First-principles data

Formula; System; Functional; Remark; ¹⁷O NMR quadrupolar coupling parameter C_Q [MHz]
amorphous InGaZnO4; "O atom (bonded to 2 In and 2 Ga; 2.80 Å from the defect) at an O vacancy (charge 0; the missing O was bonded to 3 In and 1 Ga; nearest metals In at 1.9 Å, In at 2.0 Å, In at 2.5 Å, Ga at 2.5 Å and Ga at 2.9 Å)"; LAK on r²SCAN geometries; "such values missed their lab check; a learned potential made the glass; the sign means little, as η is near 1"; -2.15